At the rev-vdW-DF2 level, Al/Ru-terminated RuAl(110) with adsorbed CH₃CH₂CH₂CH (remark: this method missed its lab check; some starts fell apart, so it may be short-lived) shows a formation energy (against CH4(g) and H2(g)) of 2.18 eV.
At the HISS level, one N atom replacing one O atom in amorphous In-Ga oxide (In:Ga atomic ratio 1:5) (mean over sites, EF = Ec, versus ½N₂ and ½O₂) (remark: a learned potential made the glass; not checked against measurements, and a related check on crystals missed; a single hole may be bound too weakly) shows a formation energy (charge 0) of 4.65 eV.
According to r2SCAN+rVV10//rev-vdW-DF2, Al(dmap)I adsorbed on Al/Cu-terminated θ-CuAl2(101) (dmap: 1-dimethylamino-2-propoxide) (remark: the same calculation in rev-vdW-DF2 missed its lab check) has a formation energy (against Al(s), CH4(g), H2O(g), NH3(g), HI(g) and H2(g)) of 0.46 eV.
According to HSE06 hybrid DFT, an As vacancy near the interface of Al2O3 on Ga-terminated GaAs(001) (4.7 Å into the GaAs from interface 1, the upper cation-terminated (001) face of GaAs against Al2O3, at a site bonded to 4 Ga, Fermi level at the VBM of GaAs, against grey As) (remark: one site in one model; a nearby site is lower; a lower state of another sort isn't counted; not checked against measurements) has a formation energy (charge +3) of 3.21 eV.
According to rev-vdW-DF2, AlH(dmap) adsorbed on Al/Cu-terminated η2-CuAl(001) (axes b < c < a) (dmap: 1-dimethylamino-2-propoxide) (remark: this method missed its lab check) has a formation energy (against Al(s), CH4(g), H2O(g), NH3(g) and H2(g)) of 1.52 eV.
At the HSE06 hybrid DFT level, Cl interstitial in amorphous In-Ga-Zn-O (In:Ga:Zn = 1:4:1) (at a site where it rests at charge -1 as a chloride ion, with Cl bonded to Zn at 2.50 Å, In at 2.60 Å, Zn at 2.66 Å, Fermi level at the conduction band minimum, against ½Cl2) (remark: a learned potential made the glass; not checked against measurements; one site in one model) shows a formation energy (charge -1) of -1.04 eV.
According to r2SCAN+rVV10//rev-vdW-DF2, OH adsorbed on Ni-terminated δ-Ni₂Si(100) (axes b < a < c) precovered with 13.4 Si per nm² (A = 1.05 nm²) (remark: the same calculation in rev-vdW-DF2 missed its lab check on clean surfaces; the surface itself rearranges) has a formation energy (against H2O(g) and H2(g)) of -1.82 eV and a change in adsorption energy from the clean surface (positive if weaker) of -1.03 eV.
According to r2SCAN+rVV10//rev-vdW-DF2, Co(PF3)4 adsorbed on Co/Si-terminated CoSi2(110) (remark: the same calculation in rev-vdW-DF2 missed its lab check; some starts fell apart, so it may be short-lived) has a formation energy (against Co(s), HF(g), PH3(g) and H2(g)) of -8.41 eV.